Calculated properties

MoO2Cl2 + SiH4 → MoH(O)(SiH3O)Cl2 addition transition state in the gas phase, singlet PES by ωB97X-D3(BJ) → Si-H distance (breaking bond) 1.71 Å, Si-H Mayer bond order (breaking bond) 0.40, Mo-H distance (forming bond) 1.80 Å, Mo-H Mayer bond order (forming bond) 0.52, Si-O distance (forming bond) 1.93 Å, Si-O Mayer bond order (forming bond) 0.57
C in Fd-3m, Al on C's site, in its lowest form at each charge by HSE06 → isotropic principal value of the elastic dipole (positive if it expands the crystal) (charge -1, Fermi level at the valence band top) 29.7 eV
hexagonal ordered Mg0.75Hg0.25 in P63/mmc, r2SCAN-optimized geometry by r2SCAN → product ρλ of resistivity and mean free path (constant mean free path, along a) 18.3 ×10⁻¹⁶ Ω m², product ρλ of resistivity and mean free path (constant mean free path, along c) 24.9 ×10⁻¹⁶ Ω m², product ρλ of resistivity and mean free path (constant mean free path, from the conductivity's mean over directions) 20.0 ×10⁻¹⁶ Ω m²
third transition state in the aqueous cleavage of the Si-O bond of Si(OH)3-OH by NH2OH (by its O), 3 further explicit waters, etchant at 1 mol/L, associative path; at this point: Si-O breaks by B3LYP-D4/C-PCM → Si-O distance (bond to the leaving group) 2.200 Å, magnitude of the imaginary frequency 110 cm-1
InGaZnO4 (amorphous), O atom (bonded to 2 In and 2 Ga; to 1 In and 2 Ga without the defect; 3.16 Å from the defect) at interstitial H (charge -1; as a hydroxyl; nearest metals In at 2.4 Å, Zn at 2.5 Å, Ga at 2.6 Å, Zn at 2.9 Å and In at 3.0 Å) by r2SCAN (remark: not checked against measurements; a learned potential made the glass; the structure isn't a minimum in HSE06; it may ionize in a larger cell; metals trap two of the electrons, and in HSE06 such forms are almost never as stable as charge +1; without the cell's charged background, about 0.2 eV higher per unit of positive charge; with the core hole its sign may differ) → initial-state O 1s binding-energy shift (relative to its element's mean in the defect-free film) 0.02 eV, initial-state O 1s binding-energy shift (relative to the same atom without the defect) 0.25 eV
bare W(110) slab, reaction [C5H7O2]* + MoCl5 → Cl* + [C5H7O2]MoCl4* at a full inhibitor layer of acetylacetone (enol) (bound by Hacac → C5H7O2* + ½ H2; 2.7 per nm²), 1.48 nm² periodic slab, gas held at 10 Pa by transition-state theory on r2SCAN+rVV10 (remark: not checked against measurements; a lower path may exist; from a constrained structure, not a true saddle; the top may be a constrained point on the way into the layer; with estimated vibrations) → Arrhenius activation energy of the reaction from the adsorbed state (400 °C) 0.78 eV, log10 of the prefactor of the reaction from the adsorbed state in s⁻¹ (400 °C) 13.6, log10 of the rate constant of the reaction from the adsorbed state in s⁻¹ (400 °C) 7.7, log10 of the forward rate per site in s⁻¹, ignoring the reverse reaction (400 °C) 4.1
addition MoOF4(g) + N2H4(g) → Mo(NH2NH)(OH)F4(g) by r2SCAN-D4//ωB97X-D3(BJ) (remark: not checked against measurements) → reaction enthalpy at 298 K -21.9 kJ/mol
electron-induced cleavage of a free C5F10O molecule into neutral (CF3)2CFCO, the CF3⁺ fragment ion and 2 outgoing electrons, parent molecule: perfluoro(3-methyl-2-butanone) by r2SCAN-D4//ωB97X-D3(BJ) → thermochemical threshold energy at 0 K 12.31 eV
In2O3 (amorphous), O atom (bonded to 4 In; 3.69 Å from the defect) at interstitial H (charge -1; as a hydroxyl; nearest metals In at 2.9 Å, In at 2.9 Å, In at 2.9 Å, In at 3.0 Å and In at 3.0 Å) by HSE06 on r2SCAN geometries (remark: such values missed their lab check; a learned potential made the glass; it may ionize in a larger cell; metals trap two of the electrons, and in HSE06 such forms are almost never as stable as charge +1; includes a lasting rearrangement of the glass) → quadrupole coupling C_Q of ¹⁷O -2.98 MHz
aqueous conversion of [NbO(C2H6O7P2)(OH)(H2O)2] (distorted octahedral, singlet, ligand bound by 2 phosphoryl O, protonated at alcohol O and phosphoryl O ×2) to [Nb(C2H6O7P2)(OH)3(H2O)] (octahedral, singlet, ligand bound by 2 phosphoryl O, protonated at alcohol O and phosphoryl O ×2), balanced by liquid water; ligand, in any protonation state: 1-hydroxyethane-1,1-diphosphonate by r2SCAN-D4/SMD//B3LYP-D4 with no outer waters (remark: not checked against measurements) → standard Gibbs energy change at 25 °C 3.8 kJ/mol
zinc-blende ZnS, Na-H pair (Na(Zn)–H(i)), charge 0, C3v symmetry, local vibrational mode: the 7th highest of 8, mostly of atoms other than the defect's H and Na, in a phonon gap by r2SCAN (remark: its lab check passed, but had no case like this) → harmonic wavenumber 253 cm-1
bare Co(0001) slab, reaction Ru(EtCp)2 → Ru(EtCp)* + EtCp* (Ru(EtCp)2 = bis(ethylcyclopentadienyl)ruthenium) at a full inhibitor layer of butanal (bound by butanal → C4H7O* + ½ H2; 6.1 per nm²), 1.47 nm² periodic slab, gas held at 10 Pa by transition-state theory on rev-vdW-DF2//r2SCAN+rVV10 (remark: not checked against measurements; a structure isn't fully relaxed; a surface atom is drawn up, over an unknown barrier; from a constrained structure, not a true saddle; the final products' energy is unknown; the top may be a constrained point on the way into the layer; with estimated vibrations) → log10 of the net rate per site in s⁻¹, ignoring competing reactions (150 °C) -53.7, log10 of the net rate per site in s⁻¹, ignoring competing reactions (250 °C) -43.7, log10 of the net rate per site in s⁻¹, ignoring competing reactions (350 °C) -36.8